C2F6O [P21/m, monoclinic] was studied in SevenNet-0 (machine-learned potential) (remark: doubtful: it includes the strain energy of another functional's geometry), where its ΔEf equals -1.2 eV/atom.
nickel orthotitanate [Fd-3m, cubic] was studied in optB88-vdW (remark: doubtful: it includes the strain energy of another functional's geometry), where its ΔEf equals -2.0 eV/atom.